Computed values

We ran HSE06 on In2 La1 Se4 Y1 in P2/m and found that its calculated minimum direct band gap is 1.37 eV and its calculated Eg (with SOC) is 1.10 eV. We ran r2SCAN on Be2 H8 Na1 Pu1 in P-3 and found that its number of 6d electrons per plutonium atom in filled states is 2.0, its band center ε_6d − EF of occupied Pu states is -5.21 eV, its number of 5f electrons per plutonium atom in filled states is 5.4, its band center ε_5f − EF of occupied Pu states is -1.62 eV, its number of 1s electrons per hydrogen atom in filled states is 1.1 and its band center ε_1s − EF of occupied H states is -4.94 eV.